r2SCAN+rVV10 gives a loss peak (mostly the O-H stretch of hydrogen-bonded OH bonded to Si; the lower in wavenumber of 2 such) in the infrared difference spectrum (after less before, reacting groups only, field normal to the surface, 20 cm-1 line width) of the step B-O-H* + HfCl4 → B-O-HfCl3* + HCl (earlier: BCl3 binds at O-H and loses Cl as HCl, then H2O replaces the grafted group's Cl with OH, releasing HCl (twice)) on hydroxylated α-cristobalite SiO2(101) (single silanols, 4.9 OH/nm²) (1.6 nm² supercell) (remark: such values missed their lab check in r2SCAN+rVV10; the product may have lower forms) a harmonic wavenumber of 3561 cm-1.